Q: What does RPBE ΔSCF on r2SCAN+rVV10 geometries give for a surface Ir atom (bonded to 9 Ir, and to 2 C of the adsorbate; 0.1 Å above the adsorbate-free surface's top heavy atom; one of 2 alike) beside intact adsorbed aniline on adsorbate-free Ir(111) (surface coverage 0.98 nm⁻²) (remark: its lab check passed, but had no case like this)?
A: The core-level Ir 4f7/2 binding energy (from the Fermi level, calibrated to one measured line) is 60.66 eV and the core-level Ir 4f7/2 binding-energy shift (relative to the substrate's own line) is -0.15 eV.